DFT results

compound	case	functional	remark	result
gaseous MoCpH(CO)2	name: dicarbonyl(cyclopentadienyl)hydridomolybdenum	ωB97X-D3(BJ)	a ground state's spin is unsure	Hirshfeld partial charge on molybdenum 0.36 e; Cp ligand charge (Hirshfeld) -0.04 e; partial charge (Hirshfeld) of the lone H on central Mo -0.07 e; Hirshfeld charge per carbonyl ligand -0.13 e
gaseous MoCl4(NCMe)⁻	quartet, anion of: (acetonitrile)tetrachloromolybdenum	ωB97X-D3(BJ)	-	Hirshfeld partial charge on molybdenum 0.43 e; least positive Hirshfeld charge at a single Cl center -0.41 e; highest q_Hirshfeld among the Cl atoms -0.35 e; Hirshfeld charge on the acetonitrile ligand 0.13 e; Hirshfeld ρs(Mo) 2.43; minimum Cl atomic spin population (Hirshfeld) 0.11
gaseous MoCl5(NH2)⁻	doublet, anion of: amidopentachloromolybdenum	ωB97X-D3(BJ)	-	Hirshfeld partial charge on molybdenum 0.63 e; least positive Hirshfeld charge at a single Cl center -0.38 e; highest q_Hirshfeld among the Cl atoms -0.28 e; Hirshfeld partial charge on the amido ligand -0.08 e; Hirshfeld ρs(Mo) 0.85; minimum Cl atomic spin population (Hirshfeld) -0.01
gaseous MoO2Cl(OH)⁻	doublet, anion of: chloro(hydroxo)dioxomolybdenum	ωB97X-D3(BJ)	-	Hirshfeld partial charge on molybdenum 0.69 e; Hirshfeld charge per terminal O on the central Mo atom -0.48 e; Hirshfeld partial charge on chlorine -0.39 e; total Hirshfeld charge on the hydroxido ligand -0.33 e; Hirshfeld ρs(Mo) 0.82; Hirshfeld ρs per terminal O at the central Mo 0.03
gaseous Mo(C2H4)⁺	sextet, cation of: (ethylene)molybdenum	ωB97X-D3(BJ)	-	Hirshfeld partial charge on molybdenum 0.74 e; q_Hirshfeld(C2H4) 0.26 e; Hirshfeld ρs(Mo) 4.72; Hirshfeld spin population on the ethylene ligand 0.28
gaseous MoBr5⁻	triplet, anion of: molybdenum pentabromide	ωB97X-D3(BJ)	-	Hirshfeld partial charge on molybdenum 0.41 e; least positive Hirshfeld charge at a single Br center -0.38 e; highest q_Hirshfeld among the Br atoms -0.22 e; Hirshfeld ρs(Mo) 1.67; minimum Br atomic spin population (Hirshfeld) 0.04; maximum Hirshfeld Nα − Nβ on one Br atom 0.11
gaseous MoOCl(NH2)⁺	doublet, cation of: amidochlorooxomolybdenum	ωB97X-D3(BJ)	-	Hirshfeld partial charge on molybdenum 1.04 e; Hirshfeld partial charge on oxygen -0.19 e; Hirshfeld partial charge on chlorine -0.01 e; Hirshfeld partial charge on the amido ligand 0.16 e; Hirshfeld ρs(Mo) 0.97; Hirshfeld ρs(O) -0.01
gaseous MoHF3⁺	doublet, cation of: trifluorohydridomolybdenum	ωB97X-D3(BJ)	-	Hirshfeld partial charge on molybdenum 1.25 e; Hirshfeld partial charge on hydrogen 0.02 e; least positive Hirshfeld charge at a single F center -0.11 e; highest q_Hirshfeld among the F atoms -0.08 e; Hirshfeld ρs(Mo) 0.84; Hirshfeld ρs(H) 0.01
gaseous MoO2H⁺	triplet, rearranged, cation of: hydridodioxomolybdenum	ωB97X-D3(BJ)	-	Hirshfeld partial charge on molybdenum 1.27 e; least positive Hirshfeld charge at a single O center -0.30 e; highest q_Hirshfeld among the O atoms -0.21 e; Hirshfeld partial charge on hydrogen 0.24 e; Hirshfeld ρs(Mo) 1.95; minimum O atomic spin population (Hirshfeld) -0.05
gaseous Mo(NMe2)	name: (dimethylamido)molybdenum	ωB97X-D3(BJ)	-	Hirshfeld partial charge on molybdenum 0.23 e; net charge on the dimethylamino ligand from Hirshfeld population analysis -0.23 e; Hirshfeld ρs(Mo) 4.77; spin population (Hirshfeld) on N(CH3)2 0.23
gaseous MoEt⁻	quintet, anion of: ethylmolybdenum	ωB97X-D3(BJ)	-	Hirshfeld partial charge on molybdenum -0.56 e; Hirshfeld charge of the ethyl ligand -0.44 e; Hirshfeld ρs(Mo) 3.91; ethyl group Hirshfeld spin population 0.09
gaseous Mo(NtBu)2H	name: bis(tert-butylimido)hydridomolybdenum	ωB97X-D3(BJ)	-	Hirshfeld partial charge on molybdenum 0.57 e; Hirshfeld charge on each tert-butylimido ligand -0.21 e; partial charge (Hirshfeld) of the lone H on central Mo -0.16 e; Hirshfeld ρs(Mo) 0.96; Hirshfeld spin population on each tert-butylimido ligand 0.02; Hirshfeld spin population on the terminal H atom bonded to the central Mo 0.01